{"compound": "Cd5HgS5Se", "space_group": "P3m1", "system": "at 0.5 GPa", "method": "r2SCAN+rVV10", "calculated band gap [eV]": 0.82}
{"compound": "trigonal ScBN2", "space_group": "No. 156", "method": "PET-OMat-S (machine-learned potential)", "energy of formation [eV per atom]": -0.76}
{"compound": "ZrHfSe4", "system": "ultrathin sheet, biaxial strain ε∥ = +0.8%", "method": "r2SCAN", "electron affinity [eV]": 5.06}
{"compound": "trigonal GaAlIn2As4", "space_group": "No. 156", "system": "at 3 GPa", "method": "HSE06", "calculated band gap [eV]": 1.05}